Simulation summary

Q: What does PBE give for Mn2 S4 Zn1 in Fd-3m?
A: The density is 4.279 g/cc, the nearest-neighbor distance averaged over all atoms is 2.330 angstrom, the lattice constant a is 9.804 angstrom and the average nearest-neighbor distance at the 4-coordinate S site is 2.336 angstrom.

Task: estimate the MACE-MPA-0 (machine-learned potential) result for Ga1 Se2 Tl1 in I222.
Answer: formation energy -0.4 eV/atom

Task: estimate the PBE result for NbC in Fm-3m (on the lattice of HfC).
Answer: DOS within ~0.2 eV of E_F 0.426 states/eV per atom and Fermi-surface average of v_F 7.236 10⁵ m/s

Task: estimate the LDA result for Hf1 O4 Zr1 in P-4m2 (+3.6% uniaxial strain along [001], other dimensions held).
Answer: theoretical smallest valence-to-conduction band gap at the same k-point 4.319 eV

Task: estimate the MACE-MPA-0 (machine-learned potential) result for Ag1 N1 O3 in R-3c (on the lattice of NaNO3) (remark: without LO-TO splitting).
Answer: highest Γ-point phonon frequency 1234 1/cm

Q: What does PBEsol give for Pb3ZrTi2O9 in Pmm2 (+0.75% uniaxial strain along [100])?
A: The lattice constant a is 3.993 angstrom, the lattice parameter b is 11.78 angstrom, the unit cell dimension c is 4.246 angstrom, the density is 7.920 g/cc, the nearest-neighbor distance averaged over all atoms is 2.022 angstrom and the shortest center-to-vertex distance in the Pb coordination polyhedron is 2.479 angstrom.

Q: What does PBE give for Ni4MgSi in P-6m2 (at 10 GPa)?
A: The theoretical E_gap is 0.0 eV.

Q: What does PBE+D3(BJ) give for In1 Te1 in P63/mmc (-0.8% uniaxial strain along [11-20]) (remark: without LO-TO splitting)?
A: The highest Γ-point phonon frequency is 203 1/cm.

Q: What does PBEsol give for Cr2 O3 in R-3c (-2% biaxial strain in the (10-10) plane) (remark: doubtful)?
A: The m_h* (harmonic average over directions) is 4.592 m_0.

Task: estimate the PBE result for NiAs-type PtBi in P63/mmc.
Answer: basal-plane ρλ 9.162 10⁻¹⁶ Ω m² and ρ_0λ along c 12.18 10⁻¹⁶ Ω m²

Q: What does r2SCAN give for LiCo2Al3O8 in R3m?
A: The magnetic moment is 0.2 μ_B/atom.

Task: estimate the PBE result for NdFe4P4 in I4/m.
Answer: formation energy -0.6 eV/atom

Q: What does PBE+D3(BJ) give for Ag1 In1 S1 Se1 in R3m?
A: The DOS within ~0.2 eV of E_F is 0.242 states/eV per atom and the Fermi-surface average of v_F is 3.892 10⁵ m/s.

Q: What does PBEsol give for Al1 Ga3 P3 Sb1 in Pmm2?
A: The volume is 22 Å^3/atom.

Q: What does PBEsol give for Mo1 O12 Te1 W2 in Pmmm (at 3 GPa)?
A: The longest Te–X distance (X = first-shell neighbor) is 1.897 angstrom and the ΔV/V_0 is -1.273 %.

Q: What does PBE give for Bi2 Sn1 Te4 in I-4m2 (-1% uniaxial strain along [001])?
A: The energy difference ΔE with respect to the unstrained lattice is 1.021 meV atom⁻¹ and the uniaxial stress (tension positive) is -0.865 GPa.